the reaction Ru(EtCp)2* → Ru(EtCp)* + (EtCp)* on Ru(0001) precovered with 7.5 CO per nm², 1.59 nm² cell | harmonic transition-state theory on r2SCAN+rVV10//rev-vdW-DF2 (remark: the same calculation in rev-vdW-DF2 missed its lab check on clean surfaces' barriers; DFT didn't follow the whole path; may be too fast, as any rise to the separated fragments isn't counted) | lg(k_fwd/s⁻¹) at 200 °C -0.4 | lg(k_fwd/s⁻¹) at 300 °C 1.9 | lg(k_fwd/s⁻¹) at 400 °C 3.5